DFT results

With PBEsol, we obtain for Cu$_2$Ba$_2$SO$_3$ in Fmmm a heat of formation of -1.39 eV atom⁻¹.
With optPBE-vdW, we obtain for Rh2ZnB in Cmcm (remark: doubtful: it includes the strain energy of another functional's geometry) a heat of formation of -0.39 eV atom⁻¹.
Calculations on NbW2S3TeSe2 in Cm with r²SCAN+D3(BJ) yield a heat of formation of -0.82 eV atom⁻¹.
With BEEF-vdW, we obtain for intermetallic Y$_2$ScIn$_2$ in P4/mbm (remark: doubtful: it includes the strain energy of another functional's geometry) a heat of formation of -0.36 eV atom⁻¹.
Calculations on Ag2CuTaTe4 in P-42m with vdW-DF-cx yield a heat of formation of -0.02 eV atom⁻¹.
Calculations on MgBeCd$_2$Te$_4$ (magnesium beryllium cadmium telluride) in Cm with PET-OMat-S (machine-learned potential) yield a heat of formation of -0.50 eV atom⁻¹.
With LDA, we obtain for ordered ScSbSe$_{0.5}$S$_{2.5}$ in Pm (remark: doubtful: it includes the strain energy of another functional's geometry) a heat of formation of -1.15 eV atom⁻¹.
Calculations on Hf4C2AsTe in P-6m2 with rev-vdW-DF2 (remark: doubtful: it includes the strain energy of another functional's geometry) yield a heat of formation of -1.00 eV atom⁻¹.